1. NiAs-type CuSn (P6_3/mmc, #194), Rh-on-Sn substitution, 1 out of 16: DFT (r2SCAN) density of states within about 0.4 eV of the Fermi level 0.358 states/eV per atom
2. trigonal SnTaS3Se (P3m1, #156), neutral Se vacancy, 24-atom host supercell: r2SCAN+D3(BJ) density of states within about 0.4 eV of the Fermi level 0.225 states/eV per atom
3. V2Ir3Al (P4/mmm), (110) surface, 5.9 Å film: hybrid DFT (HSE06) (remark: doubtful: it includes the strain energy of another functional's geometry) surface energy 3.0 J/m²
4. cubic CdBa (110) (Pm-3m, #221), t_film = 5.9 Å: TASK work function 2.0 eV
5. triclinic ordered TiTa0.75Nb0.25C2 (P-1, #2): r2SCAN+SOC density of states within about 0.4 eV of the Fermi level 0.288 states/eV per atom
6. trigonal In3Rh2 (0001) (P-3m1, #164), t_film = 5.5 Å: DFT (r2SCAN) work function 4.5 eV
7. zeta-Ti4N3 (11-20), t_film = 7.4 Å: MEAM (force field) surface energy 2.5 J/m²
8. CaMnAsH (P4/nmm), (100) surface, 3.8 Å film: DFT (PBEsol) surface energy 1.3 J/m²
9. orthorhombic Al3Ga4As7 (Imm2, #44), neutral antisite Al on the Ga sublattice (site 1 of 4), relative to the pure elements, supercell of 28 atoms: hybrid DFT (HSE06) (remark: doubtful: it includes the strain energy of another functional's geometry) formation energy -0.3 eV
10. monoclinic InHg2AgS4 (Cm, #8), Sb-on-Hg substitution (site 1 of 2), 1 out of 8: DFT (PBEsol) substitution energy 0.9 eV
11. tetragonal Au2Sr4BaO8 (I4/mmm, #139): DFT (LDA) computed band gap 1.3 eV
12. tetragonal Al4IrRh (P4/mmm, #123), Mn-on-Rh substitution, 1 out of 4: DFT (r2SCAN) lattice constant a 4.269 Å, lattice constant c 5.532 Å, mean distance from the doped site to its 10 nearest neighbours 2.572 Å, change in volume per atom 0.056 %
13. triclinic ordered AgGe2As1.5P1.5 (P1, #1): DFT (LDA) (remark: doubtful: it includes the strain energy of another functional's geometry) formation energy 0.1 eV per atom
14. C15 Co2Nb (Fd-3m, #227), La-on-Nb substitution, 1 out of 8: v2-sregTM density of states within about 0.4 eV of the Fermi level 1.385 states/eV per atom
15. Ti2VMo2 (R-3m), (0001) surface, 13.5 Å film: hybrid DFT (HSE06) computed band gap 0.0 eV
16. HfTaSi (I4/mmm): DFT (r2SCAN) volume 18 Å³ per atom
17. PtS (P42/mmc), Be substituting for Pt, 1 in 16: r2SCAN-L (remark: doubtful: it includes the strain energy of another functional's geometry) substitution energy -0.2 eV
18. monoclinic Au6RuHf2 (001) (C2/m, #12), t_film = 6.2 Å: DFT (LDA) density of states within about 0.2 eV of the Fermi level 0.706 states/eV per atom
19. TaIrCu3Ni (R3m): DFT (LDA) (remark: doubtful: it includes the strain energy of another functional's geometry) formation energy -0.2 eV per atom
20. monoclinic FeTlS2 (100) (C2/m, #12), t_film = 5.0 Å: DFT (r2SCAN) mean distance to the nearest neighbour 2.392 Å, distance between the film's outermost nuclei 3.600 Å, shortest distance between two atoms 2.203 Å
21. orthorhombic Zn7BeTe8 (Amm2, #38), Cd-on-Zn substitution (site 2 of 4), 1 out of 14: r2SCAN+SOC (remark: doubtful: it includes the strain energy of another functional's geometry) substitution energy 0.0 eV
22. ZrTeS4, neutral Te vacancy in a sheet, relative to the pure elements, supercell of 36 atoms: r2SCAN+D3(BJ) formation energy 3.2 eV
23. rhombohedral TaHf2VC4 (R-3m, #166), Ti-on-Hf substitution, 1 out of 8: HSE12 density of states within about 0.4 eV of the Fermi level 0.238 states/eV per atom
24. Sn2Ge3STe4 (Cm): hybrid DFT (HSE06) median energy of the optical transitions 1.810 eV